First-principles data

| Crystal | System | Method | Remark | Result |
|---|---|---|---|---|
| low-density amorphous structure of InGaZnO₄ at 5.53 grams per cubic centimetre | Ga atom (bonded to 4 O at 1.81 to 1.89 Å), pristine structure from quench run 7 | DFT (r2SCAN) | such values missed their lab check; a learned potential made the glass | ⁷¹Ga quadrupolar coupling constant C_Q -13.8 MHz; electric field gradient asymmetry parameter 0.59 |
| dehydrated amorphous SiO₂ with strained, exposed Si sites and 1.4 free OH/nm² | N atom (bonded to 2 H and N, and to Si of the surface) of intact adsorbed N2H4, adsorbed at a surface density of 0.69 × 10¹⁴ per cm² | PBEsol ΔSCF on r2SCAN+rVV10 geometries | its lab check passed, but had no case like this; one small patch, and a learned potential made the glass; the surface is metastable, as it has a lower form | E_B(N 1s) (adsorbate-free surface E_vac = 0, calibrated to one experimental line) 408.42 eV |